DFT results

crystal	case	theory	remark	shortest distance from the central tellurium atom to a ligand nitrogen atom [Å]	maximum centre-to-ligand Te–N distance [Å]	angle between two Te–N bonds [degrees]
gaseous Te(NH2)(NEt2)⁺	doublet, cation of: amido(diethylamido)tellurium	ωB97X-D3(BJ)	the ion is at best metastable	1.953	1.976	96